First-principles data

Pd diffusion along the coincidence interface of Cu(111) with N-terminated WC-type TaN(0001) (4:3 coincidence cell, rotation angle 30°, TaN strained by -0.6% and -0.6%) was studied in PBEsol (remark: the same calculation in r2SCAN missed its lab check; an idealized interface), where its migration barrier of the Pd_Cu–V_Cu complex in the [-101] direction equals 1.20 eV and its migration barrier of the Pd_Cu–V_Cu complex in the [1-21] direction equals 1.20 eV.
gaseous Zr(OEt) (name: ethoxozirconium) was studied in binary-encounter-Bethe (BEB) theory on G0W0 levels//ωB97X-D3(BJ) (remark: not checked against measurements), where its 8 eV total electron ionisation (EI) cross-section equals 1.72 Å², its 10 eV total electron ionisation (EI) cross-section equals 3.29 Å², its 12 eV total electron ionisation (EI) cross-section equals 4.56 Å², its 15 eV total electron ionisation (EI) cross-section equals 6.37 Å², its 20 eV total electron ionisation (EI) cross-section equals 9.13 Å² and its 30 eV total electron ionisation (EI) cross-section equals 12.4 Å².
Within RPBE//rev-vdW-DF2, NH3 adsorbed on Rh(111) precovered with 1.3 hfac per nm² (1.57 nm² cell, hfac: hexafluoroacetylacetonate) (remark: the same calculation in rev-vdW-DF2 missed its lab check on clean surfaces; the clean surface's cell may differ in width) is found to have a weakening of adsorption relative to the clean surface (positive if weaker) of -0.40 eV.
the saddle point for the gas-phase SnCl2 + CH3SH → Sn(CH3S)Cl + HCl protonolysis reaction (via the spin-singlet route) was studied in ωB97X-D3(BJ), where its breaking tin–chlorine bond distance equals 2.84 Å, its Mayer bond order of the breaking Sn–Cl bond equals 0.35, its breaking hydrogen–sulfur bond distance equals 1.89 Å, its Mayer bond order of the breaking H–S bond equals 0.26, its forming Sn–S bond length equals 2.51 Å and its Mayer bond order of the forming Sn-S bond equals 0.83.
Cl_i migration in MoP (P-6m2) (chlorine substitutes for and ejects a lattice phosphorus atom during migration, along [001], where diffusion is fastest, exposed to Cl2 gas at 1 bar, hypothetical dilute solid solution with no compound formed) was studied in PBEsol + harmonic transition-state theory on rescaled r2SCAN geometries and vibrations (remark: not checked against measurements; the small cell strains the saddle, raising its energy; one saddle of the network is mostly a move of host atoms, with an assumed prefactor; reaching this path from the most stable site may cost more), where its log10 permeability in atoms/(m·s) at 100 °C equals -101.3, its log10 permeability in atoms/(m·s) at 400 °C equals -48.1 and its log10 permeability in atoms/(m·s) at 800 °C equals -23.4.
Within r2SCAN, an O atom (bonded to 2 In and 1 Ga; 3.97 Å from the defect) at interstitial H (charge -1; as H on metal; nearest metals In at 1.8 Å, In at 1.9 Å, Ga at 2.6 Å, Ga at 3.0 Å and Ga at 3.1 Å) in amorphous indium gallium oxide with an atomic In:Ga ratio of 1:2 (remark: such values missed their lab check; a learned potential made the glass; usually not the lowest form at this charge; includes a lasting rearrangement of the glass) is found to have a ¹⁷O QCC (C_Q) of 3.30 MHz and an EFG asymmetry parameter η of 0.58.
gaseous YCp2(SiH3) (name: bis(cyclopentadienyl)(silyl)yttrium) was studied in binary-encounter-Bethe (BEB) theory on Hartree-Fock orbitals with an ωB97M-V threshold (remark: not checked against measurements), where its 8 eV total electron ionisation (EI) cross-section equals 0.106 Å², its 10 eV total electron ionisation (EI) cross-section equals 1.35 Å², its 12 eV total electron ionisation (EI) cross-section equals 3.52 Å², its 15 eV total electron ionisation (EI) cross-section equals 6.99 Å², its 20 eV total electron ionisation (EI) cross-section equals 13.4 Å² and its 30 eV total electron ionisation (EI) cross-section equals 22.3 Å².
The ligand transfer F* + TiBr4 → Br* + TiFBr3, which hands Br to a top Zr atom (originally bonded to 6 F) on β-ZrF4(100) (1.54 nm² cell) was studied in ωB97M-V//r2SCAN+rVV10 (remark: r2SCAN+rVV10 missed its lab check on barriers; a higher saddle may lie on the way; a more strongly bound state lies off this path; the saddle may be that of another motion), where its max_(i<j) (Ej − Ei) along the reaction path, including desorption equals 0.94 eV.
O-site C with added H close to the a-HfO2/a-In3GaZn2O8 interface (6.4 Å deep in a-In3GaZn2O8, measured from interface 2) was studied in HISS (remark: one site in one model; shallow levels aren't counted; the passivant doesn't stay bonded at the defect; includes a wider rearrangement of the stack), where its stable charge state at the VBM of amorphous In3GaZn2O8 equals 7 e and its stable charge state with the Fermi level at the conduction band minimum of a-In3GaZn2O8 equals 5 e.
Within r2SCAN+rVV10, the reaction Hf(SCH3)* + 3 F* → Hf vacancy + HfF3(SCH3)(g) at a top Hf atom (originally bonded to 6 F; already out on the surface, 6.3 Å from its lattice site) on m-HfO2(-111) fluorinated to 18.3 F per nm² (reconstructed surface, 1.31 nm² cell) (remark: not checked against measurements; the surface has many rebuilt forms, and lower ones may exist; the surface is metastable, as it has a lower form) is found to have an energy change on desorption of the etch product of 2.68 eV.
A Li atom occupying an Al lattice site (Li_Al) in sapphire (Al2O3) (M_tot = 1 μ_B at q = -1, M_tot = 0 μ_B at q = -2) was studied in r2SCAN (remark: less sure for a partly filled level; this method missed its lab check), where its trap level Et − Ev (2−/1−) equals 0.85 eV and its trap depth Ec − Et (2−/1−) equals 6.30 eV.
Within r2SCAN, an O atom (neighbours Zn at 1.89 Å (which has 4 O), Zn at 1.94 Å (3 O), In at 2.05 Å (4 O); 2.42 Å from the defect) at an O vacancy holding one H (charge +1; as H on metal; the missing O was bonded to 2 In and 2 Zn; nearest metals Zn at 1.9 Å, Zn at 1.9 Å, In at 2.1 Å, In at 2.5 Å and Zn at 3.7 Å) in In-Ga-Zn oxide (amorphous, 3:1:1 metal atomic ratio) (remark: such values missed their lab check; a learned potential made the glass) is found to have a ¹⁷O QCC (C_Q) of 5.35 MHz and an EFG asymmetry parameter η of 0.67.
Within PBEsol with a finer k-mesh on r2SCAN+rVV10 geometries, a shorted capacitor of tetragonal (P4mm) BaTiO3 (001) on SrO-ended SrRuO3(001) and under SrO-ended SrMoO3(001) (17 cation planes thick, ending in TiO2, cubic perovskite SrRuO3 and cubic perovskite SrMoO3 strained to fit the film, abrupt single-domain model, polarized away from the top interface, reached by spontaneous reversal from the opposite polarity) (remark: the same calculation in HSE06 missed its lab check; sensitive to the k-mesh; sensitive to spin; a band edge is near the Fermi level in r2SCAN+rVV10, so carriers may spill into the film) is found to have a Schottky barrier for electrons ΦBn (P away from the contact) of 0.19 eV, an EC − EF at the interface that the polarisation points towards of 0.05 eV, a φBp at the interface where P points from the electrode into the film of 1.63 eV and a hole barrier height for polarization directed toward the interface of 1.77 eV.
Within ωB97M-V/C-PCM//B3LYP-D4, Si–H bond cleavage in the silicon cluster model SiH(SiH3)(OH)-H by OH⁻ in aqueous solution (3 additional explicit water molecules, 1 M etchant, associative mechanism) (remark: this method missed its lab check) is found to have a free energy of activation ΔG_act (25 °C, max. rise from reactants or any prior minimum) of 51.0 kJ/mol and a log10 of the Eyring rate constant per bond (s⁻¹) at 25 °C and 1 M etchant of 3.9.
interstitial H in amorphous In-W-O with an In/W atomic ratio of 14/1 (number of atoms: 156, sample index: 4) was studied in HISS + transition-state theory with r2SCAN prefactors (remark: a learned potential made the glass; the activation energy is too high, to judge by measurements on In-Ga-Zn oxides), where its Arrhenius Ea of defect diffusivity D, charge +1, 100–400 °C equals 1.06 eV and its log10 of the diffusion pre-exponential factor D0 in cm²/s, charge state +1, 100 to 400 °C equals -2.4.
V migration by the vacancy mechanism in Nb4N3 (I4/mmm) (on Nb's site, paired with a vacancy of Nb) was studied in RPBE on r2SCAN geometries (remark: not checked against measurements), where its solute–vacancy binding enthalpy at 0 K (positive when the pair is bound) equals -0.02 eV.
An Au atom occupying a Ni lattice site (Au_Ni) in NiSi2 (Fm-3m) was studied in r2SCAN (remark: not checked against measurements), where its defect formation energy of dissolved Au, chemical potentials fixed by bulk Au and bulk Ni equals 2.91 eV.
An O atom (bonded to 1 In and 3 Zn at 1.95 to 2.09 Å) in amorphous indium zinc oxide with an atomic In:Zn ratio of 1:2 (defect-free quenched configuration #4) was studied in HSE06 on r2SCAN geometries (remark: such values missed their lab check; a learned potential made the glass), where its ¹⁷O QCC (C_Q) equals 1.11 MHz.
A surface Zr atom (bonded to 6 O, and to Cl of the adsorbate; 1.1 Å below the adsorbate-free surface's top heavy atom) beside the adsorbed product of the step O-H* + AlCl3 → O-AlCl2* + HCl on hydroxylated monoclinic ZrO2 (001) facet with 7.5 μ-OH groups per nm² (at a coverage of 0.93/nm²) was studied in HSE06 ΔSCF on r2SCAN+rVV10 geometries (remark: its lab check passed, but had no case like this; the product may have lower forms; less sure for a transition metal in a compound), where its Zr 3d5/2 chemical shift referenced to the substrate's own Zr 3d5/2 line equals -0.01 eV.
An O atom (bonded to 1 In and 2 Ga; 3.95 Å from the defect) at an O vacancy holding one H (charge -1; as H on metal; the missing O was bonded to 1 In and 2 Zn; nearest metals Zn at 1.8 Å, Zn at 2.0 Å, In at 2.1 Å, In at 3.3 Å and Ga at 3.4 Å) in In-Ga-Zn oxide (amorphous, 3:1:2 metal atomic ratio) was studied in r2SCAN (remark: not checked against measurements; a learned potential made the glass; it may ionize in a larger cell; metals trap two of the electrons, and in HSE06 such forms are almost never as stable as charge +1; without the cell's charged background, about 0.2 eV higher per unit of positive charge; with the core hole its sign may differ), where its initial-state ΔBE(O 1s) vs. the O mean in the defect-free film equals -0.35 eV and its O 1s BE shift (initial state only, same atom, defective minus pristine) equals -0.51 eV.
Cu on Hf's site in HfSiO4 (I41/amd) (charge -1, spin 1, about C2v symmetry) was studied in DD-PBE0 on HSE06 geometries, where its total spin-up minus spin-down population of the Cu atoms equals 1.11 electrons, its total spin-up minus spin-down population of the Hf atoms equals 0.00 electrons, its total spin-up minus spin-down population of the O atoms equals 0.88 electrons and its total spin-up minus spin-down population of the Si atoms equals 0.01 electrons.
An In atom (with a share of the trapped electrons; neighbours O at 2.21, 2.24, 2.36 and 2.37 Å; nearest metal In at 3.07 Å; 2.1 Å from the defect) at an O vacancy holding one H (charge -1; as H on metal; the missing O was bonded to 3 In and 1 Zn; nearest metals In at 2.1 Å, Zn at 2.3 Å, In at 2.4 Å, In at 2.4 Å and In at 3.1 Å) in In-Ga-Zn oxide (amorphous, 1:3:6 metal atomic ratio) was studied in HSE06 ΔSCF on r2SCAN geometries (remark: not checked against measurements; a learned potential made the glass; it may ionize in a larger cell; metals trap two of the electrons, and in HSE06 such forms are almost never as stable as charge +1; without the cell's charged background, about 0.2 eV higher per unit of positive charge), where its In 3d XPS binding energy shift vs. the mean over In atoms in the defect-free film equals -0.79 eV.
A C atom (bonded to O, and to Hf of the surface) of intact adsorbed CO on hydroxylated monoclinic HfO2 (001) facet with 7.6 μ-OH groups per nm² (at a coverage of 0.95/nm²) was studied in r2SCAN+rVV10, where its carbon–oxygen bond length equals 1.12 Å, its C–Hf bond length to the surface equals 2.52 Å and its height above the topmost non-hydrogen atom of the adsorbate-free surface equals 1.1 Å.
Within PBEsol on r2SCAN geometries, Ta-site Hf in amorphous Ta75Si25 (unweighted average over sites) (remark: not checked against measurements; a learned potential made the glass) is found to have an energy of substitution with Hf and Ta chemical potentials taken from the bulk elements of 0.23 eV.